Computed values

* BeIrTa (Pnma): DFT-r2SCAN bulk modulus 250 GPa
* Si3As4 (I-42m): DFT-r2SCAN bulk modulus 61 GPa
* Zr8Bi (I4/mmm): DFT-r2SCAN bulk modulus 91 GPa
* ordered CdGe0.5Si0.5P2 (I-4): DFT-r2SCAN bulk modulus 78 GPa